First-principles data

Q: What does PBE give for Br1 Cl3 (Immm, #71) (no spin)?
A: The formation energy from the elements is 0.0 eV per atom.

Task: estimate the r2SCAN+U+rVV10 result for Br6 Mn1 Na1 Ru1 (P312, #149).
Answer: formation energy from the elements -0.9 eV per atom

Task: estimate the r2SCAN result for B2 N2 Ta3 Ti1 (Amm2, #38).
Answer: volumetric mass density 12.42 g/cm^3, E_compound − E_competing phases 110 meV atom⁻¹, cohesive energy 7.47 eV per atom and D(EF) 0.31 per eV per atom

Q: What does r2SCAN give for H6 Li1 Na1 Si1 (P-31c, #163)?
A: The volumetric mass density is 1.22 g/cm^3, the E_compound − E_competing phases is -3 meV atom⁻¹ and the cohesive energy is 2.54 eV per atom.

Task: estimate the PBEsol result for Mo1 Os1 Ta2 (Fm-3m, #225).
Answer: ρph(300 K) along the most conductive axis 7.32 μΩ·cm, ratio of the resistivity along the least conductive direction to that along the most conductive 1.00 and resistivity of a square wire of width 8 nm at 300 K 26.7 μΩ·cm

Q: What does r2SCAN+U give for Mg2 Mn1 O6 W1 (R3, #146)?
A: The largest local moment is 4.16 μB and the energy of the lowest non-ferromagnetic order relative to the ferromagnetic state is -8 meV per magnetic atom.

Task: estimate the HSE06 result for half-Heusler TiIrAs.
Answer: calculated smallest direct gap 1.55 eV

Task: estimate the r2SCAN result for Pd1 Ti1 (Cmcm, #63).
Answer: net magnetization 0.0 μB/atom

Q: What does r2SCAN+rVV10 give for C6 Cs2 Cu1 Fe1 N6 (Fm-3m, #225)?
A: The volumetric mass density is 3.35 g/cm^3, the E_compound − E_competing phases is 126 meV atom⁻¹, the cohesive energy is 5.44 eV per atom and the D(EF) is 0.61 per eV per atom.

Q: What does r2SCAN give for In5 Ni8 Ti3 (Pm-3m, #221)?
A: The G-modulus is 56.4 GPa and the tensile modulus is 151 GPa.

As measured, CoFe2O4 (Fd-3m) has a Curie temperature of 793 K (bulk).
Task: estimate the r2SCAN+U fit to orders, Monte Carlo result for inverse spinel CoFe2O4 (Imma, #74) (transition: Curie).
Answer: TC from Jij fitted to energies of spin configurations 713 K

Q: What does DD-r2SCANH with spin-orbit coupling give for RaLuCuSe3 (Cmcm)?
A: The calculated energy band gap is 2.1 eV.

Task: estimate the PBE result for B4 Cu3 S8 (P-4, #81).
Answer: formation energy from the elements -0.3 eV per atom

Q: What does HSEsol give for Ag1 B2 Cu1 S4 (Pc, #7)?
A: The calculated energy band gap is 3.4 eV.

Q: What does a learned potential, which relaxed it where DFT didn't give for KPbVO4 (P-1)?
A: The average atomic volume at the MLIP-relaxed geometry is 17.62 A^3/atom, the formation energy (MLIP relaxation, no DFT) is -2.059 eV per atom and the energy above hull (E_hull) from relaxation with only a machine learning interatomic potential is 53 meV atom⁻¹.

Task: estimate the r2SCAN+rVV10 result for CsRbV2H6 (P-6m2).
Answer: largest local moment 1.68 μB, magnetisation μ0M 0.00 T and energy of the lowest non-ferromagnetic order relative to the ferromagnetic state -316 meV per magnetic atom

Q: What does PBE0 give for B2 O6 S1 (P43212, #96)?
A: The calculated smallest direct gap is 9.33 eV, the volumetric mass density is 2.60 g/cm^3 and the E_compound − E_competing phases is 98 meV atom⁻¹.

Q: What does PBE give for Al4 Ce1 Ir1 Si2 (P4/mmm, #123)?
A: The formation energy from the elements is -0.6 eV per atom.

Q: What does a learned potential (on structures that it relaxed and DFT didn't) give for Na1 Nb1 O2 (P63/mmc, #194) (ion: Na, by: vacancy, directions: 1)?
A: The vacancy-mediated Na migration barrier (MLIP) is 0.98 eV.

Task: estimate the r2SCAN result for Al1 Hf2 Mn3 (P63/mmc, #194).
Answer: net magnetization 0.0 μB/atom

Q: What does r2SCAN give for As2 Cu4 Mg1 (R-3m, #166)?
A: The volumetric mass density is 6.88 g/cm^3, the E_compound − E_competing phases is 67 meV atom⁻¹, the cohesive energy is 3.42 eV per atom and the D(EF) is 0.21 per eV per atom.

Q: What does r2SCANh give for Cs2 Ge1 Hg1 O4 (I-4, #82)?
A: The net magnetization is 0.0 μB/atom.

Q: What does r2SCAN+rVV10 give for Bi1 Se3 Y1 (Pna21, #33)?
A: The formation energy from the elements is -1.3 eV per atom.

Q: What does r2SCAN+rVV10 give for CsTh2Se6 (Immm)?
A: The volumetric mass density is 6.34 g/cm^3, the E_compound − E_competing phases is 14 meV atom⁻¹, the cohesive energy is 4.99 eV per atom and the D(EF) is 0.07 per eV per atom.